Calculated properties

When the (110) surface of Pt2Pd3Cu (P4/mmm) (7.8 Å film) is calculated with HSE06 hybrid DFT (remark: doubtful: it includes the strain energy of another functional's geometry), the surface energy is 1.6 J/m². We ran SevenNet-l3i5 (machine-learned potential) on the Ir2InO6 (11-20) surface (P-31m, no. 162) (7.7-Å-thick slab) (remark: doubtful: the cells may differ in a second way, such as a distortion that only some of them made, so their differences needn't come from the stated change) and found that its surface energy is 1.2 J/m². When the (100) surface of MgNb2Ir2 (P4/mbm) (15.3 Å film) is calculated with r²SCAN+SOC, the surface energy is 2.6 J/m². When the CoCu (11-20) surface (R-3m, no. 166) (3.7-Å-thick slab) is calculated with HSE06 hybrid DFT (remark: doubtful: it includes the strain energy of another functional's geometry), the surface energy is 1.7 J/m². We ran DFT (PBEsol) on the Ga4AlSb5 (100) surface (I-4, no. 82) (4.8-Å-thick slab) and found that its surface energy is 0.8 J/m². When the (11-20) surface of IrCu3Al6 (P3m1) (4.1 Å film) is calculated with r2SCAN meta-GGA, the surface energy is 1.5 J/m². We ran r²SCAN+SOC on the RhBi2 (010) surface (P-1, no. 2) (12.8-Å-thick slab) (remark: doubtful: it includes the strain energy of another functional's geometry) and found that its surface energy is 0.7 J/m². We ran r²SCAN+D4 on the SrSiAs2O8 (100) surface (C2/m, no. 12) (11.8-Å-thick slab) and found that its surface energy is 2.2 J/m². When the Y2SnN (11-20) surface (R-3m, no. 166) (5.2-Å-thick slab) is calculated with DFT (PBEsol), the surface energy is 1.4 J/m². When the (10-10) surface of Nb2Co3Ge (P63/mmc) (8.4 Å film) is calculated with PET-OMat-S (machine-learned potential), the surface energy is 2.5 J/m². We ran r²SCAN+rVV10 on the (100) surface of ZrS2 (P21/m) (19.2 Å film) and found that its surface energy is 0.4 J/m². When the Mo6Ag (100) surface (Fmmm, no. 69) (7.8-Å-thick slab) is calculated with HSE06 hybrid DFT (remark: doubtful: it includes the strain energy of another functional's geometry), the surface energy is 2.9 J/m². We ran DFT-LDA on the Tl2HfSe3 (010) surface (P21/m, no. 11) (5.9-Å-thick slab) (remark: doubtful: it includes the strain energy of another functional's geometry) and found that its surface energy is 0.6 J/m². When the (010) surface of Zr2O (Pnnm) (8.5 Å film) is calculated with HSEsol (remark: doubtful: it includes the strain energy of another functional's geometry), the surface energy is 2.8 J/m². When the Rh2ZnSn4 (10-11) surface (R-3m, no. 166) (7.4-Å-thick slab) is calculated with r²SCAN+D3(BJ)-ATM, the surface energy is 1.0 J/m². When the Nb4Ru (110) surface (C2/m, no. 12) (12.7-Å-thick slab) is calculated with DFT (PBEsol), the surface energy is 2.8 J/m².